Computed values

| formula | symmetry | theory | lowest optical phonon at the zone centre (negative if imaginary) [cm⁻¹] |
|---|---|---|---|
| TiW₃CN₃ | #187 | PET-OMAD-S (machine-learned potential) | 171.3 |
| ZrTeH₂ | #160 | MACE-MPA-0 (machine-learned potential) | 124.2 |
| Ga₃PBi₂ | #156 | GGA-PBEsol | 27.45 |
| MgCdSe2 | P4/mmm | HSE | 53.80 |